r2SCAN+rVV10 gives monoclinic Br4 Cd1 Ge1 (No. 12) a lattice constant a of 14.39 Å, a lattice constant b of 3.991 Å, a lattice constant c of 6.930 Å, a density of 4.805 g/cm³, a mean distance to the nearest neighbour of 2.795 Å and a β of the conventional cell of 118.7 °.

HISS gives tetragonal Bi4 Sc5 Te1 (No. 87) a density of states within about 0.2 eV of the Fermi level of 0.227 states/eV per atom.